amorphous Al2O3 with 7.2 OH per nm², reaction O-[C8H11O2Si]* + MoCl5 → O-MoCl4* + [C8H11O2Si]Cl at a full inhibitor layer of trimethoxy(phenyl)silane (bound by SiPh(OMe)3 + H* → SiC8H11O2* + CH4O; 1.8 per nm²), less one molecule per cell,, 1.11 nm² cell, gas at 10 Pa by transition-state theory on r2SCAN+rVV10 (remark: not checked against measurements; an unconfirmed saddle; one patch of a glass that a learned potential made; the slab has a lower form; with estimated vibrations) → log10 of the first-order pre-exponential factor for reaction of the adsorbed species in s⁻¹ at 400 °C 13.2, log10 k_fwd (k_fwd in s⁻¹, adsorbed reactant) at 400 °C 3.6
methyl-functionalized amorphous SiO2 (model of SiOCH) with 2.8 Si-CH3/nm² and 1.4 OH/nm², reaction O-[C3H9Si]* + Ni(dmap)2 → O-Ni(dmap)* + [C3H9Si]dmap (Ni(dmap)2 = bis(1-dimethylamino-2-propoxo)nickel) at a full inhibitor layer of (dimethylamino)trimethylsilane (bound by SiMe3(NMe2) + H* → SiC3H9* + C2H7N; 0.7 per nm²), 1.45 nm² surface unit cell, gas-phase pressure of 10 Pa by transition-state theory on r2SCAN+rVV10 (remark: not checked against measurements; an unconfirmed saddle; one patch of a glass that a learned potential made; the slab may have a lower form; with estimated vibrations) → log10 of the first-order pre-exponential factor for reaction of the adsorbed species in s⁻¹ at 250 °C 13.8, log10 k_fwd (k_fwd in s⁻¹, adsorbed reactant) at 250 °C -7.4
clean (111) surface of copper, reaction [C6H6N]* + SiH2(NEt2)2 → NEt2* + [C6H6N]SiH2(NEt2) (SiH2(NEt2)2 = bis(diethylamino)silane) at a full inhibitor layer of aniline (bound by aniline → C6H6N* + ½ H2; 5.4 per nm²), 1.48 nm² surface unit cell, gas-phase pressure of 10 Pa by transition-state theory on r2SCAN+rVV10 (remark: not checked against measurements; a higher saddle may lie on the way; a surface atom is drawn up, over an unknown barrier; an unconfirmed saddle; the top may be a constrained point on the way into the layer; with estimated vibrations) → log10 of the first-order pre-exponential factor for reaction of the adsorbed species in s⁻¹ at 250 °C 12.2, log10 k_fwd (k_fwd in s⁻¹, adsorbed reactant) at 250 °C -15.5
wurtzite CoO(0001) with 5.7 bridging OH per nm² (a model of cobalt's native oxide), carrying the product of MoOF4 → MoOF3* + F*, reaction MoOF3* + H2 → MoHF3(OH)*, 1.40 nm² surface unit cell, gas-phase pressure of 10 Pa by transition-state theory on r2SCAN+rVV10 (remark: not checked against measurements; the precursor's own reaction is doubtful; with estimated vibrations) → log10 of the first-order pre-exponential factor for reaction of the adsorbed species in s⁻¹ at 250 °C 11.3, log10 k_fwd (k_fwd in s⁻¹, adsorbed reactant) at 250 °C -3.0
clean (110) surface of tungsten, reaction [C2H6N]* + Hf(MeCp)2Me2 → Me* + [C2H6N]Hf(MeCp)2Me (Hf(MeCp)2Me2 = dimethylbis(methylcyclopentadienyl)hafnium) at a full inhibitor layer of bis(dimethylamino)dimethylsilane (bound by SiMe2(NMe2)2 → SiC4H12N* + C2H6N*; 1.3 per nm²), 1.48 nm² surface unit cell, gas-phase pressure of 10 Pa by transition-state theory on r2SCAN+rVV10 (remark: not checked against measurements; from a constrained structure, not a true saddle; with estimated vibrations) → log10 of the first-order pre-exponential factor for reaction of the adsorbed species in s⁻¹ at 250 °C 11.3, log10 k_fwd (k_fwd in s⁻¹, adsorbed reactant) at 250 °C -12.8
clean (110) surface of molybdenum, reaction [C4H12O3Si]* + Mo(CO)6 → [C4H12O3Si]Mo(CO)5* + CO at a full inhibitor layer of butyltrihydroxysilane (bound by Si(nBu)(OH)3 → SiC4H11O3* + ½ H2; 5.2 per nm²), less one molecule per cell,, 1.54 nm² surface unit cell, gas-phase pressure of 10 Pa by transition-state theory on r2SCAN+rVV10 (remark: not checked against measurements; from a constrained structure, not a true saddle; the reference layer relaxed to a lower form; with estimated vibrations) → log10 of the first-order pre-exponential factor for reaction of the adsorbed species in s⁻¹ at 250 °C 9.0, log10 k_fwd (k_fwd in s⁻¹, adsorbed reactant) at 250 °C -36.7
clean (0001) surface of ruthenium, reaction MoCl5 → MoCl5* (between the inhibitors) at a full inhibitor layer of acetylacetone (enol) (bound by Hacac → C5H7O2* + ½ H2; 2.5 per nm²), 1.57 nm² surface unit cell, gas-phase pressure of 10 Pa by transition-state theory on r2SCAN+rVV10 (remark: not checked against measurements; from a constrained structure, not a true saddle; the adsorbed precursor is ionized, so this holds only at about one per cell; the inhibitors move aside, over an unknown barrier; the top may be a constrained point on the way into the layer; with estimated vibrations) → log10 of the first-order pre-exponential factor for reaction of the adsorbed species in s⁻¹ at 400 °C 11.8
pristine (100) surface of TiN, reaction MoCl5 → MoCl5* (between the inhibitors) at a full inhibitor layer of 1,2-ethanedithiol (bound by ethanedithiol → C2H5S2* + ½ H2; 3.4 per nm²), 1.78 nm² surface unit cell, gas-phase pressure of 10 Pa by transition-state theory on r2SCAN+rVV10 (remark: not checked against measurements; from a constrained structure, not a true saddle; its electronic state is in doubt; the adsorbed precursor is ionized, so this holds only at about one per cell; the inhibitors move aside, over an unknown barrier; the reference layer relaxed to a lower form; the top may be a constrained point on the way into the layer; with estimated vibrations) → log10 of the first-order pre-exponential factor for reaction of the adsorbed species in s⁻¹ at 400 °C 11.2, log10 k_fwd (k_fwd in s⁻¹, adsorbed reactant) at 400 °C 8.5
amorphous WO3 with 4.1 OH per nm² (a model of tungsten's native oxide), reaction O-[C5H13O2Si]* + MoO2Cl2 → O-MoOCl2(O[C5H13O2Si])* at a full inhibitor layer of trimethoxy(propyl)silane (bound by Si(nPr)(OMe)3 + H* → SiC5H13O2* + CH4O; 2.0 per nm²), less one molecule per cell,, 1.46 nm² cell, gas at 10 Pa by transition-state theory on r2SCAN+rVV10 (remark: not checked against measurements; from a constrained structure, not a true saddle; one patch of a glass that a learned potential made; with estimated vibrations) → log10 of the first-order pre-exponential factor for reaction of the adsorbed species in s⁻¹ at 400 °C 13.2, log10 k_fwd (k_fwd in s⁻¹, adsorbed reactant) at 400 °C -0.8
amorphous MoO3 with an OH density of 4.1 nm⁻², as a model of native Mo oxide, reaction O-H* + Ru(EtCp)2 → O-Ru(EtCp)* + EtCpH (Ru(EtCp)2 = bis(ethylcyclopentadienyl)ruthenium) at a full inhibitor layer of (dimethylamino)trimethylsilane (bound by SiMe3(NMe2) + H* → SiC3H9* + C2H7N; 2.7 per nm²), 1.46 nm² surface unit cell, gas-phase pressure of 10 Pa by transition-state theory on r2SCAN+rVV10 (remark: not checked against measurements; a surface atom is drawn up, over an unknown barrier; an unconfirmed saddle; one patch of a glass that a learned potential made; with estimated vibrations) → log10 of the first-order pre-exponential factor for reaction of the adsorbed species in s⁻¹ at 250 °C 13.2
bare Co(0001), reaction [C4H9O3P]H* + MoO2Cl2 → [C4H9O3P]MoOCl2(OH)* at a full inhibitor layer of butylphosphonic acid (bound by BuPO3H2 → PC4H10O3* + ½ H2; 5.4 per nm²), 1.47 nm² cell, gas at 10 Pa by transition-state theory on r2SCAN+rVV10 (remark: not checked against measurements; a higher saddle may lie on the way; an unconfirmed saddle; with estimated vibrations) → log10 of the first-order pre-exponential factor for reaction of the adsorbed species in s⁻¹ at 400 °C 12.4, log10 k_fwd (k_fwd in s⁻¹, adsorbed reactant) at 400 °C -0.8
amorphous HfO2 with 6.7 OH per nm², carrying the product of O-H* + Ru(dmpd)2 → O-Ru(dmpd)* + Hdmpd, reaction Ru(dmpd)* + H2 → RuH(dmpd)* + H* (with that H on an atom that held the fragment), 1.19 nm² cell, gas at 10 Pa by transition-state theory on r2SCAN+rVV10 (remark: not checked against measurements; one patch of a glass that a learned potential made; the precursor's own reaction is doubtful) → log10 of the first-order pre-exponential factor for reaction of the adsorbed species in s⁻¹ at 250 °C 12.9, log10 k_fwd (k_fwd in s⁻¹, adsorbed reactant) at 250 °C 4.5
pristine cubic TaN(100), distorted, reaction Si(nPr)(OMe)3 → C6H15O3Si* + H* (by C-H scission, with the H going to the surface's N; Si(nPr)(OMe)3 = trimethoxy(propyl)silane), 1.54 nm² surface unit cell, gas-phase pressure of 10 Pa by transition-state theory on r2SCAN+rVV10 (remark: this method missed its lab check on sticking probabilities; a structure isn't fully relaxed; the ideal slab's distortion is peculiar to this cell; with estimated vibrations) → log10 of the first-order pre-exponential factor for reaction of the adsorbed species in s⁻¹ at 250 °C 11.7, log10 k_fwd (k_fwd in s⁻¹, adsorbed reactant) at 250 °C -2.0
hydroxyl-covered hexagonal La2O3(0001) (OH coverage 10.0 nm⁻²), reaction O-H* + MoO2Cl2 → O-MoOCl2(OH)*, 1.20 nm² surface unit cell, gas-phase pressure of 10 Pa by transition-state theory on r2SCAN+rVV10 (remark: this method missed its lab check on sticking probabilities; a higher saddle may lie on the way; includes a surface proton's move; other bonds change too; the saddle may be that of another motion; the slab has a lower form; the surface has many forms, and lower ones may exist; with estimated vibrations) → log10 of the first-order pre-exponential factor for reaction of the adsorbed species in s⁻¹ at 250 °C 13.5, log10 k_fwd (k_fwd in s⁻¹, adsorbed reactant) at 250 °C 4.4
dimerized Ge(100)-(2×1) surface saturated with one H atom per dimer atom, reaction Ge-H* + SnCl4 → Ge-SnCl3* + HCl, 1.28 nm² surface unit cell, gas-phase pressure of 10 Pa by transition-state theory on r2SCAN+rVV10 (remark: this method missed its lab check on sticking probabilities; an approximate top, which may be no true saddle) → log10 of the first-order pre-exponential factor for reaction of the adsorbed species in s⁻¹ at 250 °C 13.0, log10 k_fwd (k_fwd in s⁻¹, adsorbed reactant) at 250 °C 2.8
OH/NH-covered β-Si3N4(0001), with 6.0 OH nm⁻² and 6.0 NH nm⁻², reaction O-H* + Ru(C6H6)(chd) → O-Ru(chd)(C6H6·H)* (Ru(C6H6)(chd) = (benzene)(1,3-cyclohexadiene)ruthenium), 1.50 nm² surface unit cell, gas-phase pressure of 10 Pa by transition-state theory on r2SCAN+rVV10 (remark: this method missed its lab check on sticking probabilities; a lower path may exist; the slab has a lower form; with estimated vibrations) → log10 of the first-order pre-exponential factor for reaction of the adsorbed species in s⁻¹ at 250 °C 12.5, log10 k_fwd (k_fwd in s⁻¹, adsorbed reactant) at 250 °C -2.7